Computed values

- O vacancy with added NH near the interface of amorphous Al₂O₃ on β-Ga₂O₃(2̄01), 1.1 Å into the amorphous Al2O3 from interface 1: HSE06 (remark: one site in one model; a metastable level; the glass itself may hold the carrier; the passivant doesn't stay bonded at the defect; includes a wider rearrangement of the stack; its depth differs with its charge; this method missed its lab check) (+6/+5) charge transition level above the VBM of β-Ga₂O₃ 0.75 eV
- C on O's site with added H near the interface of amorphous SiO2 on β-Ga2O3(-201), 3.2 Å into the β-Ga2O3 from interface 1: TASK (remark: one site in one model; a metastable level in HSE06; the passivant doesn't stay bonded at the defect; its depth differs with its charge; the same calculation in HSE06 missed its lab check) (0/-1) charge transition level above the VBM of β-Ga₂O₃ 1.72 eV